First-principles data

rSCAN predicts that rhombohedral Ge3Si3N8 (#166) (remark: doubtful: it includes the strain energy of another functional's geometry) has a formation energy from the elements of -0.66 eV/atom.

PBE predicts that Mg2ZnS3 (P-3m1) has a formation energy from the elements of -1.11 eV/atom.

optB88-vdW predicts that rhombohedral ScInO3 (#155) (remark: doubtful: it includes the strain energy of another functional's geometry) has a formation energy from the elements of -2.79 eV/atom.

RPBE predicts that SnSiC2 (P3m1) (remark: doubtful: it includes the strain energy of another functional's geometry) has a formation energy from the elements of 0.43 eV/atom.